DFT results

| Formula | Symmetry | measured | Method | Total magnetic moment per atom [μ_B/atom] |
|---|---|---|---|---|
| O3 V2 | C2/c, #15 | - | r2SCANh | 0.00 |
| Ga1 H5 Na2 | I4₁/amd, #141 | - | r2SCAN | 0.00 |
| V2PtC | P63/mmc | - | r2SCAN | 0.00 |
| Ba1 Na1 Nb2 O6 | P4/mmm, #123 | - | r2SCAN | 0.00 |
| Ag2 Hg1 Se4 Si1 | I-42m, #121 | - | r2SCAN | 0.00 |
| Fe9 Ge2 Zn1 | I4/mmm, #139 | - | r2SCAN | 1.91 |
| B2 Cr5 P1 | I4/mcm, #140 | - | PBEsol | 0.00 |
| O1 Si1 Zr3 | Cmcm, #63 | - | r2SCAN | 0.00 |
| B1 Be2 F1 O3 | R-3c, #167 | - | r2SCAN | 0.00 |
| As2 Cu4 K1 | R-3m, #166 | - | r2SCAN | 0.00 |
| Al2 Cd3 O12 Si3 | Ia-3d, #230 | - | PBE0 | 0.00 |
| Fe3 Pb2 | R-3m, #166 | - | r2SCAN | 1.56 |
| C3 Ta2 Zr1 | P-3m1, #164 | - | r2SCAN | 0.00 |
| Cs3 F6 Y1 | I4/mmm, #139 | - | r2SCAN | 0.00 |
| SrMg2H6 | P4/mmm | - | r2SCAN+rVV10 | 0.00 |
| Br2 Te2 Th1 | C2/m, #12 | - | r2SCAN+rVV10 | 0.00 |
| Cu2ZnSiTeS3 | P1 | - | r2SCAN+rVV10 | 0.00 |
| Ca1 Ge1 O5 Ti1 | C2/c, #15 | - | r2SCAN | 0.00 |
| TiSn2O4 | P42/mbc | - | HSE06 | 0.00 |
| Ca2Pt2Ge | Fdd2 | - | r2SCAN | 0.00 |
| Hg2CdSe2S | Cmc21 | - | r2SCAN+rVV10 | 0.00 |
| O6 Ti1 V2 | P4₂/mnm, #136 | - | HSE06 | 0.22 |
| Li1 O6 P2 Rb1 | Fdd2, #43 | - | r2SCAN | 0.00 |
| Lu6 Mn23 | Fm-3m, #225 | saturation moment per atom 0.317 μB (spontaneous magnetization) | r2SCAN | 1.19 |